Calculations on the Ti_Sc defect (site 1 of 3) in YSc3O6 (R3, rhombohedral) (sublattice concentration 1/12) with LDA yield a cell spin magnetic moment of 1 μB and a largest on-site spin moment of 0.806 μB.
With r2SCAN, we obtain for TiGeSi (Fdd2, orthorhombic) a mean atomic volume of 15 A^3/atom.
Calculations on a 2D slab of MoSeTe (Cm, monoclinic) (layer number N = 1) with LDA (remark: doubtful: it includes the strain energy of another functional's geometry) yield a cleavage energy of 0.2 J m-2.
Calculations on a neutral In-on-Ga antisite in ScIn2GaO6 (R3) (40-atom cell, from the pure elements) with MACE-MPA-0 (machine-learned potential) yield a formation energy E_f of 0.7 eV.
Calculations on MgGa2SnN4 (Pm) with PBE+D3 (remark: doubtful: the cell isn't fully relaxed) yield a formation energy per atom of -0.4 eV per atom.
With PBE0@PBE, we obtain for the (010) surface of CdZn2Se3 (Imm2) (6.2 Å film) a calculated smallest direct gap of 3.240 eV.
With MACE-MPA-0 (machine-learned potential), we obtain for WHfTi2O8 (P2, monoclinic) a bulk modulus B_0 of 151 GPa.
With r2SCAN, we obtain for TaNbVN3 (Amm2) a DOS near E_F (about ±0.4 eV) of 0.128 states/eV per atom.
As measured, ZnTe (zincblende, F-43m) has an electron affinity of 3.53 eV (300 K). Calculations on the (11-20) surface of wurtzite ZnTe (P63mc) (6.5 Å film) with HSE06@PBE yield a CBM depth below vacuum of 3.2 eV.
With r2SCAN, we obtain for the (001) surface of pyrite-type HAlO2 (11.9 Å slab) a CBM depth below vacuum of 2.3 eV.
Calculations on a 2D slab of Hf2VS4Se2 (Cm, monoclinic) (2L) with PBE+D3(BJ) yield a cleavage energy of 0.5 J m-2.
With rev-vdW-DF2, we obtain for a film, in (001) orientation, of SnSe (~12 Å thick) a calculated band gap E_g of 0.5 eV.